r²SCAN run on BaIr₂In₉(0001) slab (P6/mmm), terminated by 6 In, with BaIr₂In₃ beneath and, on the other side, BaIr₂In₃-terminated, with 6 In beneath finished: averaged surface energy E_surf = 0.80 J m⁻², mean direction-averaged surface stress (tensile positive) = 1.4 N/m
r²SCAN run on V₄AlC₂P(10-10) slab (P-6m2), terminated by Al (out of V₂Al), with 2 V (out of V₂P) and 2 C beneath and, on the other side, terminated by P (out of V₂P), with 2 V (out of V₂Al) and 2 C beneath finished: averaged surface energy E_surf = 2.19 J m⁻², mean direction-averaged surface stress (tensile positive) = 2.5 N/m